Task: estimate the r2SCAN+rVV10, without spin-orbit coupling, at 300 K result for AsS₃ (P321).
Answer: electron density-of-states effective mass 5.92 m_0 and DOS effective mass md* for holes 1.26 m_0

Task: estimate the r2SCAN result for tetragonal SrC₂.
Answer: electron density-of-states effective mass 0.89 m_0, DOS effective mass md* for holes 5.07 m_0, minimum CB to CB+1 separation ΔE_min around the CBM 4.32 eV, electron effective mass in the lightest direction 0.36 m_0, m*e along the heaviest axis 0.58 m_0 and splitting between the spin-up and spin-down conduction band minima 0.00 eV

Task: estimate the r2SCAN result for SrCaNd₂Ga₂O₈ (P2₁).
Answer: electron density-of-states effective mass 0.72 m_0, DOS effective mass md* for holes 9.52 m_0, averaged hole mass from the r2SCAN meta-GGA 3.58 m_0, minimum CB to CB+1 separation ΔE_min around the CBM 0.12 eV, electron effective mass in the lightest direction 0.59 m_0 and m*e along the heaviest axis 1.01 m_0

Q: What does r2SCAN give for Cu₃Al₇O₁₂ (P3̄1m)?
A: The electron density-of-states effective mass is 1.22 m_0, the DOS effective mass md* for holes is 7.67 m_0, the minimum CB to CB+1 separation ΔE_min around the CBM is 1.74 eV, the electron effective mass in the lightest direction is 0.78 m_0, the m*e along the heaviest axis is 1.82 m_0 and the splitting between the spin-up and spin-down conduction band minima is 0.00 eV.

Task: estimate the r2SCAN, without spin-orbit coupling, at 300 K result for Ag₂Al₆AsP₃S₄ (Pm).
Answer: electron density-of-states effective mass 1.33 m_0 and DOS effective mass md* for holes 1.18 m_0

Q: What does r2SCAN+rVV10 give for KBaBi(BO₃)₂ (C2/m)?
A: The electron density-of-states effective mass is 1.24 m_0, the DOS effective mass md* for holes is 3.26 m_0, the minimum CB to CB+1 separation ΔE_min around the CBM is 0.55 eV, the electron effective mass in the lightest direction is 0.54 m_0, the m*e along the heaviest axis is 1.49 m_0 and the splitting between the spin-up and spin-down conduction band minima is 0.00 eV.

Q: What does r2SCAN, without spin-orbit coupling, at 300 K give for BiInO3 (Pna21)?
A: The electron density-of-states effective mass is 2.13 m_0 and the DOS effective mass md* for holes is 7.81 m_0.

Task: estimate the r2SCAN result for SiC (Pnnm).
Answer: electron density-of-states effective mass 0.60 m_0, DOS effective mass md* for holes 1.97 m_0, minimum CB to CB+1 separation ΔE_min around the CBM 0.50 eV, electron effective mass in the lightest direction 0.28 m_0, m*e along the heaviest axis 0.44 m_0 and splitting between the spin-up and spin-down conduction band minima 0.00 eV
Experiment gives SiC (phase not stated) an electron mass of 0.6 m_e (mean value).

Q: What does r2SCAN+rVV10 give for GaAsO₄ (P2/c)?
A: The electron density-of-states effective mass is 0.26 m_0, the DOS effective mass md* for holes is 11.20 m_0, the minimum CB to CB+1 separation ΔE_min around the CBM is 2.86 eV, the electron effective mass in the lightest direction is 0.24 m_0, the m*e along the heaviest axis is 0.29 m_0 and the splitting between the spin-up and spin-down conduction band minima is 0.00 eV.

Task: estimate the r2SCAN result for Mg₂ZnO₃ (I4/mmm).
Answer: electron density-of-states effective mass 0.32 m_0, DOS effective mass md* for holes 4.20 m_0, minimum CB to CB+1 separation ΔE_min around the CBM 4.48 eV, electron effective mass in the lightest direction 0.32 m_0, m*e along the heaviest axis 0.34 m_0 and splitting between the spin-up and spin-down conduction band minima 0.00 eV

Task: estimate the r2SCAN, without spin-orbit coupling, at 300 K result for Ga₂Ge₂O₇ (P2₁/c).
Answer: electron density-of-states effective mass 0.32 m_0 and DOS effective mass md* for holes 9.67 m_0

Task: estimate the r2SCAN result for realgar (As₄S₄) (P2₁/c).
Answer: electron density-of-states effective mass 1.50 m_0, DOS effective mass md* for holes 1.87 m_0, minimum CB to CB+1 separation ΔE_min around the CBM 0.14 eV, electron effective mass in the lightest direction 0.57 m_0, m*e along the heaviest axis 2.15 m_0 and splitting between the spin-up and spin-down conduction band minima 0.00 eV

Task: estimate the r2SCAN+rVV10 result for SnO(SeO4) (C2/c).
Answer: electron density-of-states effective mass 0.45 m_0, DOS effective mass md* for holes 7.43 m_0, minimum CB to CB+1 separation ΔE_min around the CBM 1.62 eV, electron effective mass in the lightest direction 0.40 m_0, m*e along the heaviest axis 0.51 m_0 and splitting between the spin-up and spin-down conduction band minima 0.00 eV

Task: estimate the r2SCAN result for Mg₄ZnS₅ (P2₁).
Answer: electron density-of-states effective mass 0.27 m_0, DOS effective mass md* for holes 1.93 m_0, minimum CB to CB+1 separation ΔE_min around the CBM 0.96 eV, electron effective mass in the lightest direction 0.27 m_0, m*e along the heaviest axis 0.28 m_0 and splitting between the spin-up and spin-down conduction band minima 0.00 eV

Q: What does r2SCAN+rVV10 give for Mg₃Te₂Se (Cc)?
A: The electron density-of-states effective mass is 0.20 m_0, the DOS effective mass md* for holes is 2.61 m_0, the minimum CB to CB+1 separation ΔE_min around the CBM is 0.88 eV, the electron effective mass in the lightest direction is 0.21 m_0, the m*e along the heaviest axis is 0.21 m_0 and the splitting between the spin-up and spin-down conduction band minima is 0.00 eV.

Task: estimate the r2SCAN+rVV10 result for Be6HgH12 (R-3).
Answer: electron density-of-states effective mass 2.67 m_0, DOS effective mass md* for holes 3.96 m_0, minimum CB to CB+1 separation ΔE_min around the CBM 0.56 eV, electron effective mass in the lightest direction 0.40 m_0, m*e along the heaviest axis 0.81 m_0 and splitting between the spin-up and spin-down conduction band minima 0.00 eV

Q: What does r2SCAN give for PbSe (Cmcm)?
A: The electron density-of-states effective mass is 0.31 m_0, the DOS effective mass md* for holes is 0.94 m_0, the averaged hole mass from the r2SCAN meta-GGA is 0.22 m_0, the minimum CB to CB+1 separation ΔE_min around the CBM is 0.44 eV, the electron effective mass in the lightest direction is 0.15 m_0 and the m*e along the heaviest axis is 0.20 m_0.
Experimentally, PbSe (Fm-3m) has a hole mass of 0.34 m_e (300 K) and an electron mass of 0.3 m_e (average weighted mass).

Q: What does r2SCAN+rVV10, without spin-orbit coupling, at 300 K give for KLaS₂ (R3̄m)?
A: The electron density-of-states effective mass is 1.63 m_0 and the DOS effective mass md* for holes is 3.11 m_0.

Task: estimate the r2SCAN+rVV10, without spin-orbit coupling, at 300 K result for Ga2S3 (Cmc21).
Answer: electron density-of-states effective mass 0.42 m_0 and DOS effective mass md* for holes 3.90 m_0

Task: estimate the r2SCAN+rVV10 result for GaAl3Ge4As4O24 (Cmm2).
Answer: electron density-of-states effective mass 0.34 m_0, DOS effective mass md* for holes 1.43 m_0, minimum CB to CB+1 separation ΔE_min around the CBM 0.73 eV, electron effective mass in the lightest direction 0.33 m_0, m*e along the heaviest axis 0.36 m_0 and splitting between the spin-up and spin-down conduction band minima 0.00 eV

Task: estimate the r2SCAN+rVV10, without spin-orbit coupling, at 300 K result for La3CuSnSe7 (P63).
Answer: electron density-of-states effective mass 1.28 m_0 and DOS effective mass md* for holes 2.11 m_0

Task: estimate the r2SCAN result for SrCa₄O₅ (I4/m).
Answer: electron density-of-states effective mass 1.20 m_0, DOS effective mass md* for holes 5.07 m_0, minimum CB to CB+1 separation ΔE_min around the CBM 0.80 eV, electron effective mass in the lightest direction 0.53 m_0, m*e along the heaviest axis 0.59 m_0 and splitting between the spin-up and spin-down conduction band minima 0.00 eV

Q: What does r2SCAN give for Zn₂SiO₄ (I4̄2d)?
A: The electron density-of-states effective mass is 0.36 m_0, the DOS effective mass md* for holes is 15.27 m_0, the minimum CB to CB+1 separation ΔE_min around the CBM is 3.79 eV, the electron effective mass in the lightest direction is 0.36 m_0, the m*e along the heaviest axis is 0.38 m_0 and the splitting between the spin-up and spin-down conduction band minima is 0.00 eV.

Task: estimate the r2SCAN result for BaPb₃O₄ (P6̄2c).
Answer: electron density-of-states effective mass 0.42 m_0, DOS effective mass md* for holes 2.07 m_0, averaged hole mass from the r2SCAN meta-GGA 1.30 m_0, minimum CB to CB+1 separation ΔE_min around the CBM 0.08 eV, electron effective mass in the lightest direction 0.32 m_0 and m*e along the heaviest axis 0.76 m_0